Computed values

formula & space group & system & method & remark & result \\
\hline
NbPBr & P$\bar{6}$m2, #187 & -0.75% equibiaxial strain in (0001) & rev-vdW-DF2 & doubtful & average DOS within approximately ±0.2 eV of the Fermi level 0.399 states/eV per atom \\
B2 NiAl & - & -0.75% equibiaxial strain in (001) & PBEsol & - & average DOS within approximately ±0.2 eV of the Fermi level 0.409 states/eV per atom; avg. Fermi velocity v$_F$ 7.396 10⁵ m/s; strain energy per atom 0.493 meV atom⁻¹; average in-plane normal stress (+ tensile, − compressive) -0.827 GPa \\
YAl$_2$Si$_2$ & P$\bar{3}$m1, #164 & uniaxially strained by +2.4% along [1$\bar{1}$00], zero transverse strain & LAK & - & average DOS within approximately ±0.2 eV of the Fermi level 0.298 states/eV per atom \\
Ti$_2$CCd & P6$_3$/mmc, #194 & - & SCAN & - & average DOS within approximately ±0.2 eV of the Fermi level 0.510 states/eV per atom \\
NiAs-type IrSn & P63/mmc & +3% uniaxial strain along [1-100] & PBEsol & - & average DOS within approximately ±0.2 eV of the Fermi level 0.437 states/eV per atom; avg. Fermi velocity v$_F$ 7.063 10⁵ m/s \\
rock-salt NbC & Fm-3m & - & r2SCAN & - & average DOS within approximately ±0.2 eV of the Fermi level 0.363 states/eV per atom; avg. Fermi velocity v$_F$ 8.233 10⁵ m/s \\
Ga$_2$Al$_2$N$_3$Sb & Pm, #6 & -1.5% equibiaxial strain in (001) & LAK & - & average DOS within approximately ±0.2 eV of the Fermi level 0.081 states/eV per atom \\
TaMo5 & Cmmm & +2% biaxial strain in the (001) plane & LDA & doubtful: the average over energy may be far from the value at the Fermi level itself, and can even change the other way & average DOS within approximately ±0.2 eV of the Fermi level 0.549 states/eV per atom \\
CuSnO$_2$ & P4mm, #99 & (001) in-plane biaxial strain of -3.6%, no out-of-plane cell relaxation & LDA & - & average DOS within approximately ±0.2 eV of the Fermi level 0.302 states/eV per atom; avg. Fermi velocity v$_F$ 4.322 10⁵ m/s \\
Ti$_3$Mn$_3$Sn$_2$ & P$\bar{6}$m2, #187 & - & PBE & doubtful & average DOS within approximately ±0.2 eV of the Fermi level 1.196 states/eV per atom; spin polarisation near the Fermi level -24.96 %; maximum spin magnetic moment on a single atom 2.731 μ_B \\
ordered Ta$_{0.75}$Nb$_{0.25}$ & Fm$\bar{3}$m, #225 & - & PBEsol & - & average DOS within approximately ±0.2 eV of the Fermi level 1.357 states/eV per atom; avg. Fermi velocity v$_F$ 5.688 10⁵ m/s; G$_H$ 61.69 GPa; polycrystalline Young's modulus (Hill) 168.1 GPa; elastic stiffness c11 283.2 GPa; elastic stiffness c12 163.9 GPa \\
FeSe & Fm$\bar{3}$m, #225 & - & LDA & not the ground state & average DOS within approximately ±0.2 eV of the Fermi level 1.858 states/eV per atom; avg. Fermi velocity v$_F$ 2.529 10⁵ m/s; spin polarisation near the Fermi level -73.26 %; maximum spin magnetic moment on a single atom 2.662 μ_B \\
VMoN$_2$ & P6$_3$/mmc, #194 & - & LDA & - & average DOS within approximately ±0.2 eV of the Fermi level 0.427 states/eV per atom \\
CdHg$_2$Se$_2$Te & Imm2, #44 & keeping the CdPb$_2$Se$_2$Te lattice & PBE & - & average DOS within approximately ±0.2 eV of the Fermi level 0.467 states/eV per atom \\
CaHg$_5$ & P6/mmm, #191 & - & WC & - & average DOS within approximately ±0.2 eV of the Fermi level 0.381 states/eV per atom \\
La$_3$MnBr$_3$ & Pm$\bar{3}$m, #221 & - & PBEsol & not the ground state & average DOS within approximately ±0.2 eV of the Fermi level 1.018 states/eV per atom; spin polarisation near the Fermi level -0.65 %; maximum spin magnetic moment on a single atom 3.799 μ_B \\